Calculated properties

Task: estimate the r²SCAN + T-matrix and Boltzmann transport result for the C_Ga defect in zincblende gallium phosphide (charge +1, defect conc. 1E20 cm-3, w/o free-carrier scattering) (remark: this method missed its lab check on dopants that give free carriers).
Answer: mean inverse phonon lifetime at 0.5 THz from the defect mass difference alone 0.0061 ns⁻¹, mean inverse phonon lifetime at 1 THz from the defect mass difference alone 0.10 ns⁻¹, mean inverse phonon lifetime at 1.5 THz from the defect mass difference alone 0.54 ns⁻¹, mean inverse phonon lifetime at 2 THz from the defect mass difference alone 1.9 ns⁻¹ and mean inverse phonon lifetime at 3 THz from the defect mass difference alone 15 ns⁻¹

Task: estimate the transition-state theory with Eckart tunneling on PBE0-D3(BJ)//ωB97X-D3(BJ) result for the gas-phase protolysis Ir(acac)(CO)2 + H2O2 → Ir(OOH)(CO)2 + Hacac (Hacac: acetylacetone (enol), acac: acetylacetonate) (remark: the same calculation in ωB97M-V missed its lab check on rates; part of the path wasn't followed, so the barrier may be higher).
Answer: base-10 logarithm of the limiting high-pressure rate constant k∞ in cm³ molecule⁻¹ s⁻¹ at 100 °C -22.1, base-10 logarithm of the limiting high-pressure rate constant k∞ in cm³ molecule⁻¹ s⁻¹ at 200 °C -19.2, base-10 logarithm of the limiting high-pressure rate constant k∞ in cm³ molecule⁻¹ s⁻¹ at 300 °C -18.0 and base-10 logarithm of the limiting high-pressure rate constant k∞ in cm³ molecule⁻¹ s⁻¹ at 400 °C -17.3

Q: What does r²SCAN on HSE06 geometries give for Hf on In's site next to a vacancy of Ga in InGaZnO4 (P2/m) (Ga and Zn ordered in rows, charge -1, spin 1/2, on the In site with 6 O at a mean 2.19 Å, about C1 symmetry, nucleus: O with 2 Ga at 1.89 to 1.91 Å and 1 Zn at 2.00 Å, 2.59 Å from the atom with the most spin) (remark: in a test radical the isotropic part was over 25% off the all-electron value)?
A: The isotropic hyperfine interaction with the oxygen-17 nucleus is -7.22 MHz and the ¹⁷O dipolar hyperfine coupling T (A∥ = a_iso + 2T) is -8.51 MHz.

Q: What does rev-vdW-DF2//r²SCAN+rVV10 give for the reaction O-[C3H9Si]* + Ru(EtCp)2 → O-Ru(EtCp)* + [C3H9Si]EtCp (Ru(EtCp)2 = bis(ethylcyclopentadienyl)ruthenium) at a full inhibitor layer of hexamethyldisilazane (bound by SiMe3(NHSiMe3) + H* → SiC3H9* + SiC3H11N; 2.8 per nm²), less one molecule per cell, on amorphous SiO2 with 4.1 OH per nm² (1.45 nm² cell) (remark: not checked against measurements; one patch of a glass that a learned potential made; the separated products may be too high; the slab has a lower form)?
A: The overall energy change of reaction from isolated reactants to isolated products is 3.41 eV.

Q: What does ωB97M-V//ωB97X-D3(BJ) give for the gas-phase dissociation Al(iPr)Cl2⁻ → AlCl2 + iPr⁻ (remark: not checked against measurements)?
A: The reaction energy for dissociation at 0 K is 4.28 eV.

Q: What does DFT (r2SCAN) give for oxygen vacancy with incorporated hydrogen near the interface between amorphous HfO2 and the amorphous In2O3 beneath it (distance from interface 1 into the amorphous HfO2: 0.0 Å) (remark: one site in one model; the passivant doesn't stay bonded at the defect; its depth differs with its charge; this method missed its lab check)?
A: The length of the O-H bond, charge +3 is 0.995 Å, the harmonic ν(O-H) at charge state +3 is 3100 cm^-1, the anharmonic O–H stretch-mode frequency at charge state +3 is 2685 cm^-1, the harmonic O–D stretching frequency, charge state +3 is 2257 cm^-1 and the anharmonic stretch wavenumber of the O-D bond, charge +3 is 2045 cm^-1.

Q: What does ωB97X-D3(BJ) give for the pre-reactive complex for gas-phase ligand exchange between WOF4 and Zn(C2H5)2 to form WO(C2H5)F3 and Zn(C2H5)F (total electron spin 0)?
A: The entropy difference ΔS vs. free reactants (298 K, 1 bar) is -170.0 J/(mol K) and the Hirshfeld charge of the first reactant fragment is -0.08 e.

Task: estimate the r²SCAN+rVV10 result for SiH3(NiPr2) adsorbed on a bare anatase TiO2(101) slab (molecular adsorption, coverage 0.86 nm⁻²).
Answer: shortest interfacial H-Ti bond, adsorbate H to substrate Ti 2.12 Å, largest Δd(Si-H) on adsorption 0.029 Å and largest Δd(Si-N) on adsorption -0.012 Å

Q: What does r²SCAN+rVV10//rev-vdW-DF2 give for CH3CN* dissociation to CH2CN* + H* on the CoAl(110) surface exposing both Al and Co (remark: the same calculation in rev-vdW-DF2 missed its lab check; the slab's lower magnetic state isn't used)?
A: The activation barrier relative to the adsorbed reactant is 1.51 eV and the saddle-point energy with respect to the gaseous reactant is -1.01 eV.

Q: What does RPBE on rescaled r²SCAN geometries give for an isolated 2.35 nm thick (10-10) slab of Ru (ruthenium) (P6_3/mmc) (20 atomic layers thick, both Ru surface layers 0.78 Å above the subsurface layer as cut, current in the [1-210] direction at 300 K) (remark: not checked against measurements; functionals differ widely on its moments)?
A: The ballistic conductance per unit width for a Fermi level shift of -0.2 eV is 38.2 G₀/nm, the ballistic conductance per unit width for a Fermi level shift of -0.1 eV is 37.7 G₀/nm, the ballistic conductance per unit width for a Fermi level shift of +0.1 eV is 37.1 G₀/nm and the ballistic conductance per unit width for a Fermi level shift of +0.2 eV is 39.6 G₀/nm.

Task: estimate the PBEsol on HSE06 geometries result for C on O's site next to a vacancy of O in monoclinic HfO2 (P21/c) (charge -1, spin 1/2, on the O site with 4 Hf at a mean 2.20 Å and the O site with 3 Hf at a mean 2.08 Å, about C1 symmetry, nucleus: Hf with 6 O at 2.09 to 2.29 Å and 1 C at 2.17 Å, 6.12 Å from the atom with the most spin).
Answer: N↑ − N↓ in the atom's Voronoi cell 0.016 electrons

Task: estimate the PBE0-D3(BJ) result for the gas-phase reaction La(NHMe)3 → La(NHMe)2 + NHMe (remark: not checked against measurements).
Answer: BDE at 298 K 343.2 kJ/mol and reaction entropy at 298 K and 1 bar 179 J/(mol K)

Q: What does LAK on r²SCAN geometries give for a Ga atom (bonded to 4 O; to 5 O without the defect; 3.82 Å from the defect) at interstitial H (charge +1; as a hydroxyl; nearest metals Ga at 2.3 Å, Ga at 2.4 Å, Ga at 2.5 Å, Ga at 2.8 Å and Ga at 3.4 Å) in amorphous In-Ga oxide (In:Ga = 1:5) (remark: such values missed their lab check; a learned potential made the glass; includes a lasting rearrangement of the glass; the sign means little, as η is near 1)?
A: The NQCC C_Q for Ga-71 is 23.8 MHz.

Q: What does harmonic transition-state theory on RPBE//rev-vdW-DF2 give for the elementary step Ti(CH3)Cl2* + AlH3Cl* → TiH(CH3)Cl2* + AlH2Cl* on the Al-terminated (110) surface of γ-TiAl (remark: may include the slab's own magnetism; a bond is so stretched that an adsorbate may be little more than its pieces; no saddle, as the path falls straight to the products)?
A: The log10 of the forward rate coefficient in s⁻¹ per surface site at 200 °C, for unit coverages of the reactants is 10.3, the log10 of the forward rate coefficient in s⁻¹ per surface site at 300 °C, for unit coverages of the reactants is 10.7 and the log10 of the forward rate coefficient in s⁻¹ per surface site at 400 °C, for unit coverages of the reactants is 11.0.

Q: What does HSE06 (partly with r²SCAN force constants) + T-matrix and Boltzmann transport give for the Al_Ge defect in zincblende GeSi (F-43m) (ordered model, q = -1, n_def = 1×10²⁰ cm⁻³, without phonon-carrier scattering) (remark: the same calculation in r2SCAN missed its lab check on dopants that give free carriers; the real, disordered material conducts heat much less well)?
A: The κph at T = 200 K is 128 W/mK, the κph at T = 400 K is 70.6 W/mK and the κph at T = 600 K is 49.7 W/mK.

Task: estimate the RPBE//rev-vdW-DF2 result for an adlayer of CH on Si-terminated NiSi2(111) (1.15 nm² cell) (remark: not checked against measurements).
Answer: mean reaction energy per adsorbate for forming the adlayer from CH4(g) and H2(g), at 0.9 nm⁻² 2.16 eV

Q: What does scalar-relativistic PBE0 give for an isolated system of one neutral lanthanum atom and one neutral platinum atom (zero of energy at infinitely separated atoms, lowest electronic state obtained) (remark: not checked against measurements; lacks spin-orbit coupling, which matters here)?
A: The interaction energy at a separation of 2 Å is -3.988 eV and the interaction energy at a separation of 2.2 Å is -5.556 eV.

Q: What does DFT (r2SCAN) give for an O atom (bonded to 2 In, 1 Ga and 1 Zn; 2.74 Å from the defect) at an O vacancy (charge 0; the missing O was bonded to 2 In and 1 Ga; nearest metals In at 1.5 Å, In at 1.6 Å, Ga at 2.9 Å, Ga at 3.1 Å and In at 3.4 Å) in amorphous In-Ga-Zn-O (In:Ga:Zn = 3:1:2) (remark: not checked against measurements; a learned potential made the glass; it may ionize in a larger cell; includes a lasting rearrangement of the glass; with the core hole its sign may differ)?
A: The initial-state O 1s core-level binding energy shift relative to the O average in the defect-free film is 0.09 eV and the initial-state chemical shift of the O 1s XPS binding energy from the same atom's defect-free value is 0.13 eV.

Q: What does DFT (r2SCAN) give for the B_Mg–H_i complex in MgO (magnesium oxide) (Fm-3m) (charge 0, C3v symmetry, local vibrational mode: the 4th highest of 4, 2-fold degenerate)?
A: The kinetic energy distribution (KED) fraction for the B atom in the defect is 0.54, the highest single-atom kinetic energy fraction of the mode among 3 O neighbors at 1.56 Å from the defect B atom is 0.06, the proportion of the vibrational mode's kinetic energy carried by an O neighbour 1.56 Å away from the B of the defect (2nd greatest share of 3 such neighbours) is 0.06 and the kinetic energy distribution (KED) fraction for the 3rd most contributing of 3 O atoms located 1.56 Å from the defect B is 0.06.

Task: estimate the optB88-vdW//rev-vdW-DF2 result for Zn(C2H5)2F* on Mo(110) (remark: the same calculation in rev-vdW-DF2 missed its lab check; a bond is so stretched that an adsorbate may be little more than its pieces; some starts fell apart, so it may be short-lived).
Answer: formation energy referenced to solid Zn and gas-phase CH4, HF and H2 0.86 eV

Task: estimate the ωB97M-V/SMD//B3LYP-D4 with 12 explicit outer waters and a learned potential's vibrations result for the aqueous conversion of [Fe(C2H3O2)(OH)(H2O)4]⁺ (octahedral, sextet, ligand bound by 1 carboxyl O) to [Fe(C2H3O2)(OH)(H2O)3]⁺ (octahedral, sextet, ligand bound by 2 carboxyl O) (balanced by liquid water; ligand, in any protonation state: acetate) (remark: not checked against measurements; unsure by about 10 kJ/mol).
Answer: ΔG° at 25 °C 6.0 kJ/mol

Task: estimate the HSE06 on r²SCAN geometries result for an In atom (bonded to 6 O; 3.43 Å from the defect) at interstitial H (charge -1; as H on metal; nearest metals In at 1.8 Å, In at 1.9 Å, Ga at 2.7 Å, Ga at 3.2 Å and In at 3.4 Å) in amorphous In-Ga-Zn oxide (In:Ga:Zn = 2:2:1) (remark: such values missed their lab check, which had only other elements; a learned potential made the glass; usually not the lowest form at this charge).
Answer: C_Q(¹¹⁵In) -58 MHz

Task: estimate the HISS result for oxygen interstitial defect in amorphous In-Ga-Zn oxide of metal composition In:Ga:Zn = 10:1:1 (peroxide-type site, coordination in charge state 0: O_a (Ga 1.87 Å, In 2.24 Å), O_b (In 2.21 Å, In 2.30 Å), Fermi level: CBM, reference: ½O2) (remark: a learned potential made the glass; not checked against measurements, and a related check on crystals missed; one site in one model).
Answer: defect formation energy E^f[X^q] for q = 0 0.76 eV and defect formation energy E^f[X^q] for q = -2 -0.61 eV

Q: What does DFT (r2SCAN) give for the Ge_Ga–O_i complex in monoclinic gallium oxide (charge +1, on the Ga site with 6 O at 1.94 to 2.08 Å and the O site with 3 Ga at 1.84 to 1.94 Å, atom: O with 1 O at 1.43 Å and 2 Ga at 1.87 to 1.93 Å, bonded to the defect's own O)?
A: The O Bader charge q (ground state) is -0.72 e and the defect-induced change in the Bader charge on oxygen is 0.58 e.

Task: estimate the PBE0-D3(BJ)//ωB97X-D3(BJ) result for dissociative ionization of gas-phase ZrCl3Br by electron impact to give ZrCl3⁺ + Br + 2e⁻ (remark: not checked against measurements).
Answer: thermodynamic threshold energy at 0 K 12.02 eV

Q: What does LAK on r²SCAN geometries give for an In atom (neighbours O at 2.01, 2.06, 2.08 and 2.09 Å; nearest metal Ga at 3.20 Å; 2.88 Å from the defect) at interstitial H (charge 0; as H on metal; nearest metals Zn at 1.7 Å, Ga at 2.0 Å, In at 2.9 Å, In at 3.0 Å and Ga at 3.2 Å) in amorphous In-Ga-Zn-O (In:Ga:Zn = 2:1:2) (remark: a learned potential made the glass; the structure isn't a minimum in HSE06; this form is never the stable one in HSE06)?
A: The spin-up minus spin-down s-electron count in the atomic PAW sphere is -0.001 electrons, the p-electron spin moment of the atom within its PAW sphere is -0.001 electrons and the net spin of d character in the atom's projector augmented-wave sphere is 0.000 electrons.

Task: estimate the r²SCAN+rVV10 result for Ga/Ta co-substituted Pca2₁ HfO2 (Ga on 12.5% of cation sites, Ta on 12.5% of cation sites) (stress-free, single Hf24Ga4Ta4O64 special quasirandom structure, collective polarization reversal through the Pbcm intermediate with oxygen crossing the cation planes).
Answer: average anion displacement relative to the cations 0.789 Å and effective charge per anion over the polarization reversal path -2.03 e

Task: estimate the HSE06 (partly with r²SCAN force constants) + T-matrix and Boltzmann transport result for the Cd_C defect in C (carbon) (Fd-3m) (charge state -2, free-carrier scattering neglected, defect concentration 1 × 10²⁰ cm⁻³, T = 300 K, RTA) (remark: the same calculation in r2SCAN missed its lab check on dopants that give free carriers; from a small supercell, whose images affect the defect strongly).
Answer: cut-off frequency below which phonon modes account for 50% of the lattice heat conduction 12 THz and MFP below which phonons contribute 50% of the lattice thermal conductivity 150 nm

Q: What does hybrid DFT (HSE06) give for P21/c HfO2 with 12.5% of the cations replaced by Er, charge-balanced by O vacancies at 3.12% site concentration (zero stress, one Hf28Er4O62 special quasirandom structure (SQS)) (remark: not checked against measurements)?
A: The shortest axis of the pseudocubic unit cell is 5.171 Å, the intermediate pseudocubic lattice parameter is 5.197 Å and the length of the longest pseudocubic cell edge is 5.326 Å.

Task: estimate the DFT (r2SCAN) result for hydrogen interstitial near the interface between orthorhombic Hf0.5Zr0.5O2(100) and amorphous SiO2 (d = 0.9 Å from interface 1 into a-SiO2, bonding: 1 O (q = +1), 1 Si (q = -1)) (remark: one site in one model; one charge is only metastable; the H stays a proton, with its electrons on the stack's own atoms; the same calculation in HSE06 missed its lab check).
Answer: trap energy above the o-Hf0.5Zr0.5O2 valence band maximum, +1/0 transition 4.71 eV

Task: estimate the LAK result for hcp zinc (P6_3/mmc) (remark: not checked against measurements).
Answer: ballistic conductance per unit area across the (0001) plane 0.818 ×10¹⁵ S/m², ballistic conductance per unit area across the (10-10) plane 0.680 ×10¹⁵ S/m², ballistic conductance per unit area across the (11-20) plane 0.723 ×10¹⁵ S/m², ballistic conductance per unit area across the (10-11) plane 0.736 ×10¹⁵ S/m² and average Sharvin conductance per unit area over all plane orientations 0.766 ×10¹⁵ S/m²

Q: What does RPBE//rev-vdW-DF2 give for the reaction CH2CHNH2* → CHCHNH2* + H* on Al/Ni-terminated NiAl(110) (remark: not checked against measurements)?
A: The reaction energy E_rxn, non-interacting separate adsorbates is 0.25 eV.